Simulation summary

A neutral Mg vacancy defect (6-fold site) in Mg3ZnSn2O8 [Imm2] (28-atom supercell, referenced to the pure elements) was studied in DFT (PBEsol), where its formation energy equals 8.6 eV.
Within r2SCAN meta-GGA, a neutral Pb vacancy defect (site 2 of 6) in Pb8Se3Te5 [Pmm2] (32-atom supercell, referenced to the pure elements) is found to have a formation energy of 2.2 eV.
Within r2SCAN meta-GGA, a neutral Sn-on-Zn antisite in Ca2ZnSn [P4/mmm] (32-atom cell, from the pure elements) is found to have a formation energy of -0.5 eV.
Within HSE06 hybrid DFT, a neutral Si vacancy defect (next to 3 Cu and 3 Ni) in Ca2Ni3CuSi2 [P3m1] (32-atom supercell, referenced to the pure elements) (remark: doubtful: it includes the strain energy of another functional's geometry) is found to have a formation energy of 2.9 eV.
Within DFT (PBEsol), a neutral Ga vacancy defect (next to 4 Ga, 6 Ti and 2 V) in Ti5VGa6 [Immm] (36-atom supercell, referenced to the pure elements) is found to have a formation energy of 2.5 eV.
Within r2SCAN meta-GGA, neutral interstitial W in Nb3WAl2C2 [P3m1] (32-atom supercell, referenced to the pure elements) is found to have a formation energy of 3.3 eV.
A neutral Zr-on-Pd antisite in ZrPdSb [Pnma] (24-atom cell, from the pure elements) was studied in DFT-LDA (remark: doubtful: it includes the strain energy of another functional's geometry), where its formation energy equals 0.9 eV.
Within DFT (PBEsol), a neutral N vacancy defect (site 1 of 8) in Y3Sc5N8 [Pm] (32-atom supercell, referenced to the pure elements) is found to have a formation energy of 3.3 eV.
Within DFT-LDA, a neutral Cu vacancy defect in Mg3Y3Cu2Ga [P31m] (27-atom supercell, referenced to the pure elements) (remark: doubtful: it includes the strain energy of another functional's geometry) is found to have a formation energy of 1.2 eV.
Within DFT (PBEsol), a neutral vanadium vacancy defect (site 2 of 3) in TiV3C2P2 [P3m1] (32-atom supercell, referenced to the pure elements) is found to have a formation energy of 4.4 eV.
A neutral Se vacancy (site 3 of 5) in HfSn3S3Se5 [P3m1] (36-atom cell, from the pure elements) was studied in PET-OMAD-S (machine-learned potential) (remark: doubtful: it includes the strain energy of another functional's geometry), where its formation energy equals 1.1 eV.
Neutral interstitial Cu in Hf2Se3Te [Cm] (36-atom supercell, referenced to the pure elements) was studied in r2SCAN+D3(BJ), where its formation energy equals 0.7 eV.